First-principles data

At the r²SCAN+rVV10 level, a rearranged form of fluorinated wurtzite ZnO(10-10), with F, after adsorbing 0.7 HF per nm² (1.34 nm² cell) (remark: a rebuilt layer, which a real surface needn't reach; from a provisional projection) shows a mean pre-modification ICOHP of the unbroken back bonds to Zn for a lifted surface O atom that binds 1 added H of -1.79 eV and an ICOHP on the modified surface averaged over the intact backbonds to Zn neighbors of a raised surface O bearing 1 added H of -2.20 eV.
According to scalar-relativistic r²SCAN, an isolated pair of neutral Sc and As atoms (lowest electronic state found, classical scattering by the repulsive part of the potential, As striking Sc at rest, by laboratory energy) (remark: not checked against measurements) has a nuclear stopping cross section at 267 eV of 481 eV Å², a nuclear stopping cross section at 800 eV of 863 eV Å², a nuclear stopping cross section at 2667 eV of 1420 eV Å² and a nuclear stopping cross section at 8000 eV of 2130 eV Å².
According to r²SCAN ΔSCF on r²SCAN+rVV10 geometries, a C atom (bonded to 3 C and Pt) of intact adsorbed Pt(MeCp)Me3 on bare Ru(0001) surface (adsorption density 0.99 nm⁻²) (remark: its lab check passed, but had no case like this; partly dissociated, with a bond stretched by over 18%; at best metastable, as a reacted form is lower) has a binding energy of the C 1s photoemission line (zero at the Fermi level, calibrated using one measured line) of 284.46 eV.
At the r²SCAN+rVV10 level, a surface N atom (bonded to 2 H and Si, and to Hf of the adsorbate; 0.1 Å below the adsorbate-free surface's top heavy atom) beside the adsorbed product of the step N-H* + Hf(NEtMe)4 → N-Hf(NEtMe)3* + HNEtMe on NH2/H-terminated Si(100)-(2×1) (one of each per dimer, all NH2 on the same side of the dimer row) (adsorption density 0.85 nm⁻²) (remark: the product may have lower forms) shows an internuclear distance of the nitrogen-hydrogen bond of 1.02 Å, an internuclear distance of the nitrogen-silicon bond of 1.80 Å and a N(surface)-Hf(adsorbate) bond distance of 2.50 Å.
According to optB86b-vdW, a 5-layer stack of WSe2 in AbA BcB CaC BcB CbC stacking (anion positions in capital letters, lowest atomic plane first) (remark: not checked against measurements) has a lattice constant (fixed at the monolayer value) of 3.297 Å, an interlayer adhesion energy per interface of 24.98 meV/Å^2, a Δφ (electrostatic potential in vacuum, above minus below) of -50.9 mV and a vertical 2D polarization (up is positive) of -0.451 pC/m.
According to r²SCAN+rVV10, a 5-atom Ru cluster on α-cristobalite SiO2(101) with 4.9 Si-CH3 per nm² (lowest form found, unreacted with the surface) (remark: this method missed its lab check; rests on an intact structure that is metastable against reacting with the surface) has a cluster binding energy per atom vs. separated adatoms on the surface (positive = bound) of 2.45 eV, an adatom detachment energy (one atom, final state an isolated adatom) of 3.63 eV and a fragmentation energy into adsorbed clusters of 3 and 2 atoms of 4.93 eV.
According to ωB97M-V with measured sublimation enthalpies and rev-vdW-DF2's formation energy of the solid, the reaction Co(CH2CHCH2)(CO)3(g) + Si2H6(g) → CoSi2(s) + CH3CHCH2(g) + 3 CO(g) + 5/2 H2(g) (remark: this method missed its lab check) has a reaction enthalpy ΔH at T = 298 K of -2.34 eV.
According to r²SCAN+rVV10, initially bare cubic TaN(100), after replacing 10.4 N per nm² by O (0.77 nm^2 surface supercell) (remark: a rebuilt layer, which a real surface needn't reach; from a provisional projection; the starting surface has a lower form) has an ICOHP(O-Ta), mean for added O bonded to 3 Ta of -4.49 eV and a mean ICOBI per O–Ta bond, added O with 3 Ta neighbours of 0.54.
According to DFT-r2SCAN, F interstitial in amorphous In-Ga-O (In:Ga = 1:5) (fluoride site at q = -1, bond lengths F–Ga 1.98 Å and F–In 2.23 Å, E_F at the CBM, referenced to ½F2) (remark: a learned potential made the glass; not checked against measurements; one site in one model) has a formation energy in charge state -1 of -3.06 eV.
At the optB88-vdW//r²SCAN+rVV10 level, the reaction SiMe3(OMe) → SiMe3* + OMe* (SiMe3(OMe) = methoxytrimethylsilane) on pristine Mo(110) (simulation cell cross-section 1.12 nm²) (remark: not checked against measurements) shows an annealed-surface reaction energy, separated reactants to adsorbed products of -1.86 eV.
According to DFT-r2SCAN, N on O's site in amorphous In-Ga-Zn oxide (In:Ga:Zn = 5:1:6) (at an O site originally bonded to In at 2.14 Å, In at 2.20 Å, In at 2.21 Å) (remark: a learned potential made the glass; not checked against measurements, and a related check on crystals missed; the RPA puts such levels lower in energy; one site in one model) has a (+/-) defect level below the bottom of the conduction band of 0.06 eV.
According to r²SCAN with HSE06 band edges, Co on Ti's site in tetragonal PbTiO3 (P4mm) (with the pure elements as reservoirs) (remark: not checked against measurements) has a defect formation enthalpy with the Fermi energy at midgap of 6.52 eV and a thermodynamically stable charge state at E_F = E_VBM + E_g/2 of -1 e.